Computed values

We ran r2SCAN meta-GGA on the (0001) facet of Be3 O4 Sr1 (P-62c, #190) and found that its surface energy γ is 0.96 J m⁻².
When the (001) surface of Sr2NiO4 (I4/mmm) is calculated with r2SCAN meta-GGA, the surface energy γ is 0.60 J m⁻².
We ran r²SCAN+rVV10 on the (110) surface of Na2CuSb (Cmcm) and found that its surface energy γ is 0.48 J m⁻².
When the (012) facet of La3 Ni4 Sm1 (Pm, #6) (ISPIN = 1) is calculated with r2SCAN meta-GGA, the surface energy γ is 0.92 J m⁻².
When the (10-10) facet of N27 O9 Zr32 (P31m, #157) is calculated with r2SCAN meta-GGA, the surface energy γ is 1.83 J m⁻².
When the (001) facet of Au5 Cu1 In1 (P21/m, #11) is calculated with r2SCAN meta-GGA, the surface energy γ is 0.83 J m⁻².
When the (0001) facet of Be2 Mg1 N2 (P-3m1, #164) is calculated with r2SCAN meta-GGA, the surface energy γ is 1.46 J m⁻².
When the (210) facet of luzonite-type In0.25Ga0.75As is calculated with r²SCAN+rVV10, the surface energy γ is 0.97 J m⁻².
When the (11-2) facet of As2 O5 (C2/c, #15) is calculated with r²SCAN+rVV10, the surface energy γ is 0.92 J m⁻².
When the (11-20) facet of Ga6 Ge2 Ni4 Zn1 (R-3m, #166) (ISPIN = 1) is calculated with r2SCAN meta-GGA, the surface energy γ is 0.98 J m⁻².
We ran r2SCAN meta-GGA on the (-221) facet of Al1 O28 Si7 Tc1 Y7 (P1, #1) and found that its surface energy γ is 1.22 J m⁻².
We ran r²SCAN+rVV10 on the (211) surface of BaLa2O4 (Fd-3m) (remark: may be polar) and found that its surface energy γ is 1.07 J m⁻².
When the (10-11) surface of Zr3Re5Os (R-3) is calculated with r2SCAN meta-GGA, the surface energy γ is 3.06 J m⁻².
We ran r2SCAN meta-GGA on the (10-12) facet of B2 N2 Sn1 Zr4 (P63mc, #186) and found that its surface energy γ is 2.06 J m⁻².
We ran DFT (PBEsol) on the (0001) facet of Ge3 O1 Zr5 (P63/mcm, #193) and found that its surface energy γ is 1.88 J m⁻².
When the (151) surface of Sc3Ni7B2 (Cmmm) (no spin) is calculated with r2SCAN meta-GGA, the surface energy γ is 1.86 J m⁻².
We ran r2SCAN meta-GGA on the (010) facet of Pd5 Tl3 (Pbcm, #57) (remark: perhaps lowered by a distortion) and found that its surface energy γ is 0.93 J m⁻².
We ran r2SCAN meta-GGA on the (10-12) facet of C3 Sn1 Ti4 (P63/mmc, #194) and found that its surface energy γ is 2.02 J m⁻².
When the (010) facet of Cd1 F6 Mg2 (Pbcn, #60) is calculated with r²SCAN+rVV10, the surface energy γ is 0.90 J m⁻².
When the (0001) facet of Ag1 O4 Rh2 (R-3m, #166) is calculated with r²SCAN+rVV10, the surface energy γ is 0.27 J m⁻².
We ran r2SCAN meta-GGA on the (0001) facet of Hf3 O1 (R-3c, #167) and found that its surface energy γ is 2.02 J m⁻².
We ran r²SCAN+D4 on the (001) facet of Se1 Ta2 (P4/nmm, #129) and found that its surface energy γ is 0.20 J m⁻².
We ran r2SCAN meta-GGA on the (110) surface of MnGeN2 (Pna21) and found that its surface energy γ is 1.67 J m⁻².
We ran r²SCAN+rVV10 on the (11-1) facet of Ag2 Se1 Te2 (R-3m, #166) and found that its surface energy γ is 0.45 J m⁻².
When the (101) facet of Cu1 O6 V2 (P-1, #2) is calculated with r²SCAN+U, the surface energy γ is 0.52 J m⁻².
We ran r²SCAN+rVV10 on the (101) facet of In3 Na1 Se3 (Pnnm, #58) and found that its surface energy γ is 0.47 J m⁻².
When the (100) surface of CrTiN2 (I41/amd) is calculated with r2SCAN meta-GGA, the surface energy γ is 1.42 J m⁻².
When the (105) facet of β-BaZn2As2 (I4/mmm, #139) is calculated with r²SCAN+rVV10, the surface energy γ is 0.70 J m⁻².
When the (001) surface of CaCu4Zn5In2 (P4/mbm) is calculated with r2SCAN meta-GGA, the surface energy γ is 1.14 J m⁻².
We ran r2SCAN meta-GGA on the (010) facet of Ge1 Os1 Ru3 Si3 (P21, #4) (remark: may be polar) and found that its surface energy γ is 2.15 J m⁻².
When the (10-11) facet of Al1 O4 Ta1 (P3121, #152) is calculated with r2SCAN meta-GGA, the surface energy γ is 1.04 J m⁻².
We ran DFT (PBEsol) on the (110) facet of Ir1 Ru6 Sc4 Ti4 W1 (Fm-3m, #225) and found that its surface energy γ is 2.38 J m⁻².